Calculated properties

RPBE//r²SCAN+rVV10 run on amorphous SiO2 with a surface Si-CH3 density of 4.1 nm⁻², etch step (*O)3Si(CH3) + HF(g) + NH3(g) → (*O)2SiF(CH3) + *OH + NH3(g) (HF breaking the Si-O back bond, with NH3 as the proton's relay), at the Si that starts bonded to O at 1.61, O at 1.64, O at 1.66 and C at 1.84 Å, whose 1.66 Å bond breaks, 1.45 nm² cell (remark: r2SCAN+rVV10 missed its lab check on barriers; a better way to the gas may need less; may include the release of crowding strain; one patch of a glass that a learned potential made; one site of one small amorphous model) finished: overall activation energy (maximum energy rise from any state to any later state, desorption included) = 0.58 eV
optB88-vdW//rev-vdW-DF2 run on *SiBr2N(CH3)2 decomposition to *N(CH3)2 + *SiBr2 over the Si-terminated (021) facet of ZrSi2 (lattice constants c < a < b) (remark: the same calculation in rev-vdW-DF2 missed its lab check) finished: energy barrier for the surface reaction from the adsorbed initial state = 0.54 eV
PBE0-D4//rev-vdW-DF2 run on solid Ti(C13H15)(C7H7) (C13H15 has SMILES CC(C)(C)[c-]1ccc2ccccc21, C7H7 has SMILES C1=CC=C[CH-]C=C1), molecular crystal, space group P21/c, 4 formula units per primitive cell, hypothetical packing copied from the Zr analogue (remark: the same calculation in rev-vdW-DF2 missed its lab check on differences between like compounds) finished: magnitude of the static lattice energy (vibrations neglected) = 110.8 kJ mol⁻¹, ΔH_subl at 298 K (est., static energy less 2RT) = 105.9 kJ mol⁻¹, dispersion component (D4) of the static energy of sublimation = 119.1 kJ mol⁻¹
r²SCAN+rVV10 run on H-terminated Si(100)-(2×1) (one H per dimer atom), etch step (*Si)2(*SiH)SiF + HF(g) + H2O(g) → (*Si)2SiF2 + *SiH2 + H2O(g) (HF breaking the Si-Si dimer bond, with H2O as the proton's relay; biaxially strained by +2%), 1.23 nm² cell finished: change in zero-point energy on co-adsorption of the two molecules before they react = 0.16 eV, ZPE contribution to the overall reaction energy (reactants and products both separated) = 0.04 eV